Simulation summary

* GaCl [#12], two-dimensional structure, 3 monolayers: r2SCAN+D4 computed band-gap energy 0.9 eV
* Ni3PtCo3 (0001) surface [#176], d_slab = 8.2 Å: HSE06 computed band-gap energy 0.0 eV
* Ru6Nb2B (111) surface [#225], d_slab = 18.2 Å: WC computed band-gap energy 0.0 eV
* ZnRhHfSc (110) surface [#99], d_slab = 4.6 Å: r2SCAN+SOC computed band-gap energy 0.0 eV
* PtPd2Ge2 (100) surface [#36], d_slab = 7.6 Å: HSEsol computed band-gap energy 0.0 eV
* TaNi6Cu5 [P2/m], (001) surface, 6.1 Å film: HSEsol computed band-gap energy 0.0 eV
* Cu4MnTe4 [I-42m], (001) surface, 5.9 Å film: HSE06 computed band-gap energy 0.0 eV
* Ni2PtCo3, thin film exposing the (100) face, thickness: approx. 11 Å, indexing: ordered cell, substitution: Cu for outermost Ni: HSE06 computed band-gap energy 0.0 eV
* Ag3Rb2CsAs2 [#166]: HSE06 computed band-gap energy 2.0 eV
* ordered Hf1.5Zr0.5Co (110) surface [#26], d_slab = 7.6 Å: PBEsol computed band-gap energy 0.0 eV
* Rh3Y2Mg [#164]: PBEsol computed band-gap energy 0.0 eV
* Co2SmGe2 [#139]: HSE06 computed band-gap energy 0.0 eV
* Al2Ta4CN [#164]: LDA computed band-gap energy 0.0 eV
* Al3AgSc3Ge2 (10-10) surface [#189], d_slab = 17.5 Å: LDA computed band-gap energy 0.0 eV
* CuMgBa4Ge4O14 [#81]: HSE06 computed band-gap energy 4.0 eV
* InY2N [#63]: PBEsol computed band-gap energy 0.0 eV
* PdPt2Sr6, thin film exposing the (10-10) face, thickness: approx. 13 Å, indexing: ordered cell, substitution: Au for outermost Pt: r²SCAN computed band-gap energy 0.0 eV
* Ni2CoW (100) surface [#139], d_slab = 5.2 Å: HSE06 computed band-gap energy 0.0 eV
* Al4Pd5Ta [#123]: HSE06 computed band-gap energy 0.0 eV
* PdTa3 (100) surface [#65], d_slab = 8.6 Å: HSE12s computed band-gap energy 0.0 eV
* ordered Ta0.5Nb0.5NiPt [#25]: HSE06 computed band-gap energy 0.0 eV
* SrAgZn [P-62m]: PBEsol computed band-gap energy 0.0 eV
* ZrPd2Si2 [#139]: HSE06 computed band-gap energy 0.0 eV
* AlTlAg2S4 [#82]: PBEsol+D3(BJ) computed band-gap energy 0.5 eV
* TiNdGe [#129]: HSE06 computed band-gap energy 0.0 eV
* SnPbSSe [#12]: HSE06 computed band-gap energy 0.2 eV
* CuFeZr3 (100) surface [#12], d_slab = 11.8 Å: HSE06 computed band-gap energy 0.0 eV
* NiIn2 [Fddd], (010) surface, 7.0 Å film: HSE06 computed band-gap energy 0.0 eV
* PtNiZr4Ge2Si2 [#8]: r2SCAN+rVV10 computed band-gap energy 0.0 eV
* HgPdCs2Cl6 (100) surface [#139], d_slab = 11.1 Å: optB88-vdW computed band-gap energy 1.2 eV
* H2Cd2O3 [#164], two-dimensional structure, 2 monolayers: r²SCAN computed band-gap energy 1.4 eV
* AlMnV4 (110) surface [#123], d_slab = 4.2 Å: HSEsol computed band-gap energy 0.0 eV